First-principles data

## B substituting for Si at the coincidence interface of Pnma NiSi(010) with Ta-terminated WC-type TaN(0001), one solute atom per 1.42 nm², matched at 5:19 surface cells, rotated by 7.4°, TaN strained by 3.5% and -3%
r2SCAN results
remark: this method missed its lab check; an idealized interface, with no sites tried inside the TaN; the host has moments that may be an artifact; the conductor would break within itself first
Rice-Wang ΔW_sep per solute, solute retained on the cleaved TaN surface (< 0 embrittling): -0.16 eV
solute effect on work of separation, ΔW_sep per unit area, solute on the TaN cleavage surface: -0.02 J m⁻²